Calculated properties

r2SCAN predicts that Hf36C30N in C2/m (no spin) has a formation enthalpy of -1.1 eV atom⁻¹.
r2SCAN+rVV10 gives CuAlTeS in I212121 a formation enthalpy of -0.6 eV atom⁻¹.